Calculated properties

Q: What does transition-state theory on rev-vdW-DF2//r²SCAN+rVV10 (no better than guessing on published processes) give for the initial uptake of bis(ethylcyclopentadienyl)ruthenium after the inhibitor trimethoxy(propyl)silane (100 Pa; a full layer wherever it stays) on bare TiN(100) versus amorphous Si3N4 with 4.3 NH2 and 4.3 NH per nm² (precursor at 10 Pa) (remark: this method missed its lab check on sticking probabilities; first steps on ideal surfaces, not a film's selectivity; one patch of a glass that a learned potential made; the limits are for a further step that takes 1 s or no time; the slab has a lower form; this approach missed its lab check on selectivity)?
A: The lower limit of log10 of the uptake rate on TiN(100) over that on Si3N4 (150 °C) is 14.8, the lower limit of log10 of the uptake rate on TiN(100) over that on Si3N4 (250 °C) is 12.1, the lower limit of log10 of the uptake rate on TiN(100) over that on Si3N4 (350 °C) is 10.2, the upper limit of log10 of the uptake rate on TiN(100) over that on Si3N4 (150 °C) is 18.7, the upper limit of log10 of the uptake rate on TiN(100) over that on Si3N4 (250 °C) is 15.2 and the upper limit of log10 of the uptake rate on TiN(100) over that on Si3N4 (350 °C) is 12.9.